- near-interface N vacancy complexed with 2 F atoms at Al2O3/Al0.25Ga0.75N(0001), Ga-face Al0.25Ga0.75N(0001)/Al2O3, interface no. 1, 1.5 Å on the Al0.25Ga0.75N side: HISS (remark: one site in one model; the defect moves or rebonds away from this site; includes a wider rearrangement of the stack; not checked against measurements) binding energy of 2 F relative to free atoms (positive = bound), in charge state +1 before and after 8.74 eV, energy released on binding 2 free F atoms, EF at mid-gap of Al0.25Ga0.75N 8.74 eV